AlGa4Sb5 (space group I-4, #82) / HISS / lowest ω_opt(Γ) (< 0 if imaginary) 78.54 cm-1
PbW5 (space group Cmmm, #65) / PBEsol / near-Fermi-level density of states (DOS, window half-width ≈ 0.2 eV) 0.749 states/eV per atom